{"compound": "vanadium on Mo's site beside O on Te's site in free-standing monolayer 2H-MoTe2", "method": "HSE06", "remark": "such sites, shapes and spins missed their lab check", "Bader charge of the V atom (charge 0) [e]": 1.28, "distance from the O atom to its nearest neighbour, V (charge 0) [Å]": 1.89, "Bader charge of the O atom (charge 0) [e]": -1.16, "distance from the V atom to its nearest neighbour, O (charge -1) [Å]": 1.98, "Bader charge of the V atom (charge -1) [e]": 1.25, "distance from the O atom to its nearest neighbour, V (charge -1) [Å]": 1.98}